DFT results

| Crystal | Space group | System | Functional | Remark | Result |
|---|---|---|---|---|---|
| SrGe₂Se₃ | P3̄m1 | - | GGA-PBEsol | - | Debye temperature ΘD from the average sound velocity 300.1 K |
| HfTaNb₂C₄ | Cmmm | - | r²SCAN | - | E_form -0.84 eV atom⁻¹ |
| SnI2 | C2/m | - | r²SCAN+rVV10 | without LO-TO splitting | maximum zone-center phonon frequency (no LO-TO splitting) 135 cm-1 |
| AuGaTe2 | P1 | +0.5% biaxial strain in the (001) plane | r²SCAN+D3(BJ) | - | longest Au bond length in the first coordination shell 3.590 Å |